DFT results

Within rev-vdW-DF2 on r²SCAN+rVV10 geometries, an individual Cl atom on a defect-free, free-standing trigonal prismatic (1H) WS2 monolayer (remark: r2SCAN+rVV10 missed the one such barrier measured; partly strain, at r2SCAN+rVV10's lattice constant) is found to have an energy of the penetration transition state with respect to the isolated atom of 7.22 eV and an energy relative to ½ Cl2 (at the transition state for passing through) of 8.63 eV.
one Re atom on free-standing monolayer 1H-MoS2 with a vacancy of one Mo and all its six S neighbours was studied in r²SCAN+rVV10 (remark: this method missed its lab check; includes a lasting relaxation of the sheet; the empty opening is metastable; a second code binds it more weakly), where its transition-state energy relative to the isolated atom, for passage through the sheet equals -7.40 eV.
Within RPBE on rev-vdW-DF2 geometries, Ga single atom + V_S(top) in free-standing 1H-NbS2 monolayer (remark: the same calculation in r2SCAN+rVV10 missed its lab check) is found to have a transition-state energy relative to the isolated atom, for passage through the sheet of 0.87 eV and an energy of the penetration transition state referenced to the adatom on the pristine sheet of 3.72 eV.
Within rev-vdW-DF2 on r²SCAN+rVV10 geometries, a lone V atom on free-standing graphene with a triangular tetravacancy (central C and its three neighbours missing) singly H-terminated at its 6 rim sites (remark: the same calculation in r2SCAN+rVV10 missed its lab check; may not be converged) is found to have a transition-state energy relative to the isolated atom, for passage through the sheet of -2.26 eV and an energy of the penetration transition state referenced to the adatom on the pristine sheet of -1.00 eV.
Within HSE06+rVV10 on r²SCAN+rVV10 geometries, single Ta atom on free-standing monolayer 1H-WSe2 with a V_WSe6 vacancy complex (one W and its six Se neighbours missing) (remark: the same calculation in r2SCAN+rVV10 missed its lab check; may not be converged; the empty opening is metastable) is found to have a transition-state energy relative to the isolated atom, for passage through the sheet of -8.81 eV and an energy of the penetration transition state referenced to the adatom on the pristine sheet of -6.95 eV.
one Ru atom on free-standing pristine monolayer h-BN was studied in RPBE on r²SCAN+rVV10 geometries (remark: the same calculation in r2SCAN+rVV10 missed its lab check; the top is a crossing of two electronic states), where its transition-state energy relative to the isolated atom, for passage through the sheet equals 4.47 eV.
Within RPBE on r²SCAN+rVV10 geometries, single W atom on S-deficient freestanding monolayer 1H-MoS2, two neighbouring S atoms removed from the top surface (remark: the same calculation in r2SCAN+rVV10 missed its lab check) is found to have a transition-state energy relative to the isolated atom, for passage through the sheet of -2.11 eV and an energy of the penetration transition state referenced to the adatom on the pristine sheet of -0.81 eV.
Within RPBE on r²SCAN+rVV10 geometries, one W atom on free-standing graphene with a divacancy whose 4 rim atoms each carry one H (remark: the same calculation in r2SCAN+rVV10 missed its lab check) is found to have a transition-state energy relative to the isolated atom, for passage through the sheet of 0.55 eV and an energy of the penetration transition state referenced to the adatom on the pristine sheet of 0.60 eV.
one Rh atom on free-standing monolayer 1T-PtSe2 with one Pt vacancy was studied in RPBE on r²SCAN+rVV10 geometries (remark: the same calculation in r2SCAN+rVV10 missed its lab check; may not be converged), where its transition-state energy relative to the isolated atom, for passage through the sheet equals -2.42 eV and its energy of the penetration transition state referenced to the adatom on the pristine sheet equals 0.07 eV.
Within r²SCAN+rVV10, single Nb atom on a pristine 2D GaS sheet, one monolayer thick and freestanding (remark: this method missed its lab check; the top is a crossing of two electronic states; the highest hop lies on one face, not in the crossing) is found to have a transition-state energy relative to the isolated atom, for passage through the sheet of -1.25 eV and a ΔE_TS for passing through the sheet (ref. bulk Nb) of 5.51 eV.
Al single atom on free-standing 1L 1T-PtSe2 with one V_Pt was studied in rev-vdW-DF2 on r²SCAN+rVV10 geometries (remark: the same calculation in r2SCAN+rVV10 missed its lab check), where its transition-state energy relative to the isolated atom, for passage through the sheet equals -2.25 eV and its energy of the penetration transition state referenced to the adatom on the pristine sheet equals -0.37 eV.
single Ta adatom on suspended monolayer 1H (trigonal prismatic) MoS2 with one Mo site occupied by Nb was studied in RPBE on r²SCAN+rVV10 geometries (remark: the same calculation in r2SCAN+rVV10 missed its lab check), where its transition-state energy relative to the isolated atom, for passage through the sheet equals -1.62 eV and its energy of the penetration transition state referenced to the adatom on the pristine sheet equals 0.69 eV.
one Ir atom on free-standing nanoporous graphene with a pore made by removing one carbon hexagon, its 6 rim atoms replaced by O was studied in HSE06+rVV10 on r²SCAN+rVV10 geometries (remark: the same calculation in r2SCAN+rVV10 missed its lab check), where its transition-state energy relative to the isolated atom, for passage through the sheet equals -0.08 eV and its energy of the penetration transition state referenced to the adatom on the pristine sheet equals 1.10 eV.
single Bi atom on Se-deficient freestanding monolayer InSe, one Se atom removed from the top surface was studied in HSE06+rVV10 on r²SCAN+rVV10 geometries (remark: the same calculation in r2SCAN+rVV10 missed its lab check; the path crosses beside the opening; may not be converged), where its transition-state energy relative to the isolated atom, for passage through the sheet equals 0.55 eV and its energy of the penetration transition state referenced to the adatom on the pristine sheet equals 0.88 eV.
Within HSE06-D3(BJ) on r²SCAN+rVV10 geometries, atomic bromine (one atom) on a pristine freestanding monolayer h-BN nanosheet (remark: r2SCAN+rVV10 missed the one such barrier measured; bonds of the sheet break open; partly strain, at r2SCAN+rVV10's lattice constant) is found to have an energy of the penetration transition state with respect to the isolated atom of 10.47 eV and an energy relative to ½ Br2 (at the transition state for passing through) of 11.62 eV.
one Zr atom on free-standing monolayer h-BN with a single B vacancy whose 3 rim atoms are replaced by O was studied in HSE06+rVV10 on r²SCAN+rVV10 geometries (remark: the same calculation in r2SCAN+rVV10 missed its lab check; the highest hop lies on one face, not in the crossing), where its transition-state energy relative to the isolated atom, for passage through the sheet equals -0.08 eV and its energy of the penetration transition state referenced to the adatom on the pristine sheet equals 1.03 eV.
Within r²SCAN+rVV10, one F atom on free-standing graphene with a six-atom hole (one ring) whose 6 rim atoms each carry one H (remark: r2SCAN+rVV10 missed the one such barrier measured; the top is no saddle, but the path's highest minimum) is found to have an energy of the penetration transition state with respect to the isolated atom of -2.75 eV and an energy relative to ½ F2 (at the transition state for passing through) of -1.91 eV.
single Ir atom on suspended pristine single-layer 1H-WSe2, 2% biaxial tension applied was studied in RPBE on r²SCAN+rVV10 geometries (remark: the same calculation in r2SCAN+rVV10 missed its lab check; may not be converged), where its transition-state energy relative to the isolated atom, for passage through the sheet equals -1.11 eV.
Within rev-vdW-DF2 on r²SCAN+rVV10 geometries, single Al atom on Se-deficient freestanding monolayer InSe, one Se atom removed from the top surface (remark: the same calculation in r2SCAN+rVV10 missed its lab check) is found to have a transition-state energy relative to the isolated atom, for passage through the sheet of -1.06 eV and an energy of the penetration transition state referenced to the adatom on the pristine sheet of 0.37 eV.
Within HSE06+rVV10 on r²SCAN+rVV10 geometries, single Rh atom on freestanding monolayer 1H-MoS2 with one Mo and three adjacent S atoms removed from the upper face (remark: the same calculation in r2SCAN+rVV10 missed its lab check; the top is a crossing of two electronic states) is found to have a transition-state energy relative to the isolated atom, for passage through the sheet of -6.01 eV and an energy of the penetration transition state referenced to the adatom on the pristine sheet of -3.37 eV.
Within rev-vdW-DF2 on r²SCAN+rVV10 geometries, lone Pd atom on a substrate-free pristine 1H-MoS2 single layer (remark: the same calculation in r2SCAN+rVV10 missed its lab check; the top is a crossing of two electronic states) is found to have a transition-state energy relative to the isolated atom, for passage through the sheet of 3.20 eV.
one Ir atom on unsupported monolayer 1H-MoS2 with a 21.8° tilt boundary of pentagon-heptagon pairs, S-S bonded was studied in rev-vdW-DF2 on r²SCAN+rVV10 geometries (remark: the same calculation in r2SCAN+rVV10 missed its lab check; the path didn't fully converge), where its transition-state energy relative to the isolated atom, for passage through the sheet equals -6.01 eV and its energy of the penetration transition state referenced to the adatom on the pristine sheet equals -2.56 eV.
Within RPBE-D3(0) on r²SCAN+rVV10 geometries, one S atom on free-standing graphene with a six-atom hole (one ring) whose 6 rim atoms are replaced by O (remark: r2SCAN+rVV10 missed the one such barrier measured; partly strain, at r2SCAN+rVV10's lattice constant) is found to have an energy of the penetration transition state with respect to the isolated atom of 0.24 eV.
Within r²SCAN+rVV10, single Nb atom on freestanding 1H-phase MoS2 monolayer with both S atoms removed from each of two neighbouring columns (remark: this method missed its lab check) is found to have a transition-state energy relative to the isolated atom, for passage through the sheet of -4.11 eV, a ΔE_TS for passing through the sheet (ref. bulk Nb) of 2.65 eV and an energy of the penetration transition state referenced to the adatom on the pristine sheet of -1.45 eV.